Computed values

1. dimerized Si(100) slab (2×1 reconstruction, one terminal H per dimer atom), band of the antisymmetric deformation of CH3 bonded to O (3 modes per cell) at the reacting site after the step Si-H* + Si(nPr)(OMe)3 → Si-Si(nPr)(OMe)2* + MeOH, 1.2 nm² cell: r2SCAN+rVV10 (remark: the product may have lower forms) harmonic vibrational frequency (intensity-weighted average) 1483 cm-1, vibrational wavenumber in the harmonic approximation with hydrogen exchanged for deuterium 1069 cm-1
2. dehydrated a-SiO₂ surface carrying free OH groups (1.4 per nm²) alongside strained, exposed Si atoms, O atom (bonded to Ru, and to Si of the surface) of intact adsorbed RuO4, coverage 0.69 per nm²: r2SCAN ΔSCF on r2SCAN+rVV10 geometries (remark: not checked against measurements; one small patch, and a learned potential made the glass; the surface is metastable, as it has a lower form) initial-state contribution to the O 1s core-level shift relative to O bonded to Ru in gas-phase RuO₄ 0.30 eV